formula, symmetry, case, method, remark, calculated VBM–CBM gap [eV], measured
(10-10)-oriented Ti2InN surface, "P63/mmc, hexagonal", 5.3 Å film, HSE06 hybrid DFT, -, 0.0, "bulk Ti2InN (Cr2AlC type, P63/mmc): band gap = 0 eV (a metal, no gap)"
YScAlInN4, "P2/m, monoclinic", -, evGW0@PBEsol, -, 2.6, -
L12 AuCu3, -, -, HSE06 hybrid DFT, -, 0.0, "band gap = 0 eV (a metal, no gap)"
ScInAlN3, C2/c, "(010) surface, 14.0 Å film", DFT (PBEsol), -, 0.0, -
CePd2Al3In5, Cm, -, HSE12s, -, 0.0, -
(100)-oriented SrAg2Zn2 surface, "P4/nmm, tetragonal", 6.7 Å film, HISS, -, 0.0, -
Ta2ZnBr2Cl4, "C2/m, monoclinic", -, r²SCAN+D3(BJ), -, 0.0, -
SrInAlTe4, -, "slab cut parallel to the (100) plane, about 12 Å thick (on the ordered crystal's own axes)", r2SCAN meta-GGA, -, 1.6, -
ZrMnRhGe, "F-43m, cubic", -, LC-ωPBE, -, 4.9, -
(110)-oriented YZn4Ga2 surface, "Cmmm, orthorhombic", 3.9 Å film, r2SCAN meta-GGA, -, 0.0, -
(110)-oriented MgPtAs surface, "F-43m, cubic", 12.8 Å film, vdW-DF3-opt2, -, 0.0, -
(10-10)-oriented Hf4CN3 surface, "P-3m1, trigonal", 8.2 Å film, HSE06 hybrid DFT, -, 0.0, -
NaCaP, "F-43m, cubic", -, TASK, -, 3.0, -
BaSnO2, "Pmmn, orthorhombic", -, r²SCAN0, -, 3.0, -
Tl3In3Ga2C6, "Pm, monoclinic", -, HSE06 hybrid DFT, -, 0.0, -
(11-20)-oriented MgTi2C surface, "R3m, rhombohedral", 6.1 Å film, HSE06 hybrid DFT, -, 0.0, -
(010)-oriented Bi2Te2Se surface, "P21/m, monoclinic", 4.3 Å film, HSE12s, -, 1.0, Bi2Te2Se (R-3m): band gap = 0.3 eV (n-type)
(101)-oriented W5Mo4 surface, "I4/mmm, tetragonal", 11.9 Å film, HSEsol, -, 0.0, -
K2TeBr4I2, C2/m, "(001) surface, 19.3 Å film", HISS, -, 2.9, -
(010)-oriented trivanadium tetrasulfide surface, "C2/m, monoclinic", 7.9 Å film, SOGGA, not the ground state; doubtful, 0.0, -
Hf4NbS10, "C2/m, monoclinic", "2D sheet, 2 layers", HSE12s, -, 0.0, -
(001)-oriented Ba4PoI4 surface, "C2/m, monoclinic", 10.4 Å film, HSE06 hybrid DFT, -, 0.0, -
SrSiVBiO8, "P3, trigonal", -, r²SCAN0, -, 3.9, -
In2Ga2SSe3, "Pm, monoclinic", "2D sheet, 2 layers", HSE06+D3, -, 2.1, -